Task: estimate the DFT-r2SCAN result for Zn substituting for Ge in LaAuGe [P-6m2] (1 in 12).
Answer: average DOS within approximately ±0.4 eV of the Fermi level 0.568 states/eV per atom

Task: estimate the HSE12s result for Ta2NbMo8 [C2/m].
Answer: average DOS within approximately ±0.4 eV of the Fermi level 0.425 states/eV per atom

Q: What does r2SCAN+rVV10 give for the Mn(Ta) defect in TaMoN [P4/nmm, No. 129] (1 in 8)?
A: The average DOS within approximately ±0.4 eV of the Fermi level is 0.281 states/eV per atom, the near-EF spin polarization is 10.47 %, the net spin magnetisation per cell is 4.176 μB and the largest atomic spin magnetic moment is 3.956 μB.

Task: estimate the DFT-HSE06 result for the Cu(Ru) defect in VRuCoSi3 [R3m, No. 160] (1 in 4).
Answer: average DOS within approximately ±0.4 eV of the Fermi level 0.365 states/eV per atom

Task: estimate the mBEEF result for U2Rh2In [P4/mbm].
Answer: average DOS within approximately ±0.4 eV of the Fermi level 2.024 states/eV per atom, near-EF spin polarization 63.98 % and largest atomic spin magnetic moment 1.954 μB

Task: estimate the DFT-r2SCAN result for the Sc(Zr) defect in ZrCuGe [Pnma, No. 62] (1 in 8).
Answer: average DOS within approximately ±0.4 eV of the Fermi level 0.414 states/eV per atom

Task: estimate the N12 result for Ag3F8 [P21/c].
Answer: average DOS within approximately ±0.4 eV of the Fermi level 0.377 states/eV per atom

Q: What does DFT-r2SCAN give for a neutral In vacancy (site 1 of 3) in In3Al5P6Sb2 [Cm] (48-atom cell)?
A: The average DOS within approximately ±0.4 eV of the Fermi level is 0.168 states/eV per atom.